At the PBEsol level, a single layer of NbOI2-type NbOI2 (at -2% strain along the metal-oxygen chain axis with the other axis held, in a form with no polar shift, on the polar form's lattice) (remark: not checked against measurements; it has no polar well) shows a total energy with respect to the polar structure of 0.0 meV per 8-atom cell.